Calculated properties

DFT-LDA predicts that Zr$_2$SOH$_2$Br$_2$ in Pm ([100]–[010] shear strain: +3.6%) has a calculated smallest direct gap of 2.449 eV. HSE06+D3(BJ) gives Pt$_3$Zr$_2$S$_3$Se$_7$ in P3m1 (remark: doubtful: the smearing may have much effect on the result) a calculated smallest direct gap of 0.957 eV. r2SCAN+D3(BJ) predicts that SnHf$_2$S$_5$Se in P3m1 has a calculated smallest direct gap of 1.743 eV. DFT (PBEsol) predicts that AgLi2IrH6 in P-3m1 (-0.5% biaxial strain in the (0001) plane) has a calculated smallest direct gap of 2.319 eV.